Computed values

Formula  Space group  Case  Functional  Remark  Defect formation energy [eV]
rhombohedral KPd2O3  R-3m, rhombohedral  point defect V_{O}^{×}, 24-atom supercell, referenced to the pure elements  PBEsol  -  2.3
spinel Sc2MnSe4  -  point defect V_{Sc}^{×}, 28-atom supercell, referenced to the pure elements  AM05  doubtful: it includes the strain energy of another functional's geometry  6.3
InGaAl2Se6  R3  neutral H interstitial, 30-atom cell, from the pure elements  PBEsol  doubtful  1.1
B3 AlAs  -  point defect V_{Al}^{×}, aluminum-rich, 32 atoms/cell  SevenNet-0 (machine-learned potential)  -  2.3
rhombohedral LiGaSe2  R3m, rhombohedral  point defect V_{Se}^{×} (next to 3 Ga and 1 Li), 28-atom supercell, referenced to the pure elements  MACE-MPA-0 (machine-learned potential)  -  2.7
Pb4SSeTe2  Pmm2  neutral Pb vacancy (site 3 of 4), 32-atom cell, from the pure elements  PBEsol  -  2.1
trigonal Ga3PAs2  P3m1, trigonal  point defect V_{Ga}^{×} (site 6 of 6), 36-atom supercell, referenced to the pure elements  MS2  doubtful: it includes the strain energy of another functional's geometry  3.8
Ga2AsSb  P3m1  neutral Ga-on-As antisite, 36-atom cell, from the pure elements  PBEsol  -  1.4
chalcopyrite-type ZnGeP2  -  point defect P_{Ge}^{×}, 32-atom supercell, referenced to the pure elements  r2SCAN  -  1.5
Si3CGe2  I-4m2  neutral C-on-Si antisite (next to 4 Ge), 30-atom cell, from the pure elements  PBE  doubtful: it includes the strain energy of another functional's geometry  0.6
TiSiN2O  Cc  neutral O vacancy, 30-atom cell, from the pure elements  SCAN  doubtful: it includes the strain energy of another functional's geometry  6.0
orthorhombic WMo2ReS8  Pmm2, orthorhombic  point defect S_{Mo}^{×} (site 1 of 2), 24-atom supercell, referenced to the pure elements  PET-MAD-S 1.6 (machine-learned potential)  doubtful: it includes the strain energy of another functional's geometry  5.5
In3GaTe2Se2  P3m1  neutral In vacancy (site 3 of 3), 32-atom cell, from the pure elements  MACE-MPA-0+D3(BJ) (machine-learned potential)  -  2.0
rhombohedral ordered Mg0.25Zn0.75O  R3m, rhombohedral  point defect Zn_{i}^{×}, 32-atom supercell, referenced to the pure elements  PET-OMat-S (machine-learned potential)  -  4.0
monoclinic InGa2Al3N6  Cm, monoclinic  point defect V_{Al}^{×} (site 2 of 3), 36-atom supercell, referenced to the pure elements  LDA  doubtful: it includes the strain energy of another functional's geometry  9.6
CuAu-ordered Al0.5Ga0.5As  -  point defect Al_{Ga}^{×}, 32-atom supercell, referenced to the pure elements  MACE-MPA-0 (machine-learned potential)  -  -0.3
rhombohedral ScIn2AlO6  R3, rhombohedral  point defect V_{In}^{×} (site 2 of 2), 40-atom supercell, referenced to the pure elements  r2SCAN  doubtful: it includes the strain energy of another functional's geometry  8.8
trigonal ordered InAs0.5Sb0.5  P3m1, trigonal  point defect Sb_{As}^{×}, 36-atom supercell, referenced to the pure elements  LDA  doubtful: it includes the strain energy of another functional's geometry  0.0
trigonal Cu2HfP2  P-3m1, trigonal  point defect Cu_{i}^{×}, 30-atom supercell, referenced to the pure elements  PBEsol  -  1.2
cubic Sr2TiNbO6  Fm-3m, cubic  point defect V_{Sr}^{×}, 30-atom supercell, referenced to the pure elements  PBE  doubtful: it includes the strain energy of another functional's geometry  2.9
InAlN2  P3m1  neutral Al interstitial, 36-atom cell, from the pure elements  MACE-MPA-0 (machine-learned potential)  -  2.5
rhombohedral ordered In0.5Al0.5P0.5As0.5  R3m, rhombohedral  point defect In_{P}^{×}, 28-atom supercell, referenced to the pure elements  PBE  doubtful: it includes the strain energy of another functional's geometry  3.5
wurtzite CdTe  -  point defect V_{Cd}^{×}, tellurium-rich, 36 atoms/cell  PBE  doubtful: it includes the strain energy of another functional's geometry  1.4
Ti2SnN3Br  P4/mmm  neutral N vacancy (6-fold site), 28-atom cell, from the pure elements  revPBE  doubtful: it includes the strain energy of another functional's geometry  0.1